DFT results

Crystal & Symmetry & Case & Functional & Remark & Result \\
\hline
Al3Lu & Pm-3m & atomic site-swapping disorder, degree of long-range order η = 0.74, 1 for perfect order, 0 for a random alloy & PBEsol & - & density 5.72 g/cm³; volume change relative to the perfect crystal with the same number of lattice sites (uncertainty at least 0.5 percentage points) 2.8 % \\
5-layer stack of WS2 in AbA CaC BcB CaC AcA stacking & - & bottom-up stacking notation, uppercase anions & r2SCAN+rVV10 & not checked against measurements & difference in mean electrostatic potential at the atomic sites (layer 2 minus layer 1, counted from the bottom) 61.0 mV; charge transfer (CT) in electrons from lower layer 1 to upper layer 2 -1.71 ×10¹² cm⁻²; difference in mean electrostatic potential at the atomic sites (layer 3 minus layer 2, counted from the bottom) 55.2 mV; charge transfer (CT) in electrons from lower layer 2 to upper layer 3 -1.72 ×10¹² cm⁻²; difference in mean electrostatic potential at the atomic sites (layer 4 minus layer 3, counted from the bottom) -55.5 mV; charge transfer (CT) in electrons from lower layer 3 to upper layer 4 1.72 ×10¹² cm⁻² \\
Ru & P63/mmc & free-standing (0001) nanofilm (thickness 1.07 nm), 5 monolayers & r2SCAN & this method missed its lab check on elements' work functions & WF 4.93 eV \\
bare Mo(110) & - & Cl atom (bonded to Mo, and to 2 Mo of the surface) of intact adsorbed MoO2Cl2, coverage 0.89 per nm² & RPBE ΔSCF on r2SCAN+rVV10 geometries & not checked against measurements; partly dissociated, with a bond stretched by over 18%; at best metastable, as a reacted form is lower & Cl 2p3/2 core-level shift (CLS) from Cl bound to Mo in gas-phase MoO2Cl2 after conversion to the vacuum scale by adding the adsorbate-free surface's work function -3.05 eV \\
wurtzite Al0.67Sc0.33N alloyed with Y at 2.08% of the cation sites & - & unstressed, one Al31Sc16YN48 SQS, +P to −P along the lowest unconstrained path located, 48 f.u. switched & r2SCAN+rVV10 & - & volume per cation at the transition state 23.59 Å3; ratio of lattice constants c/a at the transition state 1.522; computed band gap E_g (at the transition state) 3.09 eV \\
pair of neutral Xe and Bi atoms in vacuum & - & lowest state identified, spin-unrestricted SCF & scalar-relativistic r2SCAN & - & expectation value of the S² operator with the atoms 4 Å apart 3.75 \\
monoclinic O2Zr & - & vacancy–Cl defect pair (VZr–ClO), energetically preferred configuration in each charge state & DD-r2SCAN & not checked against measurements & minimum principal component of the elastic dipole tensor, charge state -1, Fermi level at the valence band maximum (positive for expansion) -2.6 eV; second-largest principal value of the elastic dipole tensor P_ij at q = -1 with the Fermi level at the valence band edge (positive sign for expansion) 3.2 eV; largest principal elastic dipole component, q = -1, Fermi level referenced to and set at the VBM (positive sign for lattice dilation) 7.8 eV \\
gas-phase ion-pair formation e⁻ + Si(OMe)3(OAc) → Si(OMe)2(OAc)⁺ + OCH3⁻ + e⁻ & - & - & PBE0-D3(BJ)//ωB97X-D3(BJ) & not checked against measurements & thermodynamic energy threshold E_thr at 0 K 8.91 eV \\
amorphous InGaZnO4 & - & H atom (of a hydroxyl; nearest O at 1.035 and 1.48 Å; its O has Ga at 1.86 Å (which has 5 O), In at 2.17 Å (6 O)) at interstitial H (charge +1; as a hydroxyl; nearest metals Ga at 2.3 Å, Zn at 2.6 Å, In at 2.8 Å, In at 2.9 Å and In at 3.0 Å) & LAK on r2SCAN geometries & such values missed their lab check, which had only other elements; a learned potential made the glass; includes a lasting rearrangement of the glass & electric quadrupole coupling constant C_Q of the ²H nucleus 0.124 MHz; EFG asymmetry parameter η 0.08 \\
ZrO2 in the P21/c phase with Ge/(total cations) = 12.5% and the dopants filling adjacent cation sheets one at a time perpendicular to the polar cell's a axis & - & unstrained Zr28Ge4O64 supercell & PBEsol & not checked against measurements & short lattice constant of the pseudocubic cell 5.109 angstrom; pseudocubic lattice parameter b_pc, with a_pc ≤ b_pc ≤ c_pc 5.114 angstrom; longest pseudocubic axis 5.317 angstrom \\
the gas-phase reaction RhCl(cod) → Rh(cod) + Cl & - & cod: 1,5-cyclooctadiene & PBE0-D3(BJ) & not checked against measurements & bond-breaking enthalpy at 298 K 397.4 kJ/mol; molar reaction entropy Δ_rS_m at 298 K and 1 bar 134 J/(mol K) \\
3C-SiC & F-43m & Y on C's site & DD-RSH-CAM & - & nearest-neighbor Y-C distance (charge state +1) 2.45 angstrom; yttrium displacement from the lattice site in the +1 charge state 0.90 angstrom; nearest-neighbor Y-Si distance (charge state 0) 2.45 angstrom; yttrium displacement from the lattice site in the 0 charge state 0.96 angstrom \\
gaseous SiCl3(OtBu) & - & name: (tert-butoxy)trichlorosilane & ωB97X-D3(BJ) & - & smallest silicon–chlorine internuclear separation (central atom to ligand) 2.022 angstrom; longest Si–Cl distance from the central atom to a ligand 2.036 angstrom; d(Si–O) 1.597 angstrom; smallest angle subtended at silicon by two bonded chlorine atoms 107 deg; largest Cl–Si–Cl bond angle 109 deg; Cl-Si-O bond angle (min.) 107 deg \\
interstitial H in amorphous In-Ga-Zn oxide (In:Ga:Zn = 1:1:4) & - & mean over sites & DD-PBE0 & a learned potential made the glass; not checked against measurements; in r2SCAN it would probably ionise first at some sites & lowest saddle-point energy relative to the initial site for one H hop between metals, q = -1 0.73 eV \\
outward diffusion of H at the Si-terminated NiSi2(111) surface & - & 2.0 H atoms/nm², from its most stable site 2.58 to 5.16 Å deep to that up to 2.58 Å deep & RPBE on rescaled rev-vdW-DF2 geometries & not checked against measurements & overall activation energy (no ZPE) 0.24 eV \\
Si(100)-(2×1), with one Cl on each dimer atom & - & reaction Cl* + GeH4 → H* + GeH3Cl, 1.18 nm² cell, gas at 10 Pa & transition-state theory on ωB97M-V//r2SCAN+rVV10 & r2SCAN+rVV10 missed its lab check on sticking probabilities & activation energy for reaction out of the adsorbed state from the Arrhenius equation at 250 °C 1.67 eV; log10 of the surface reaction rate constant relative to the adsorbed state, k in s⁻¹, T = 250 °C -5.2; lg(k_rev/s⁻¹), T = 250 °C -0.8; log10 γ (γ = reaction probability per collision) at 250 °C -18.0 \\